Simulation summary

We ran SevenNet-l3i5 (machine-learned potential) on cubic lead hafnate (Pm-3m) and found that its formation energy from the elements is -2.55 eV atom⁻¹.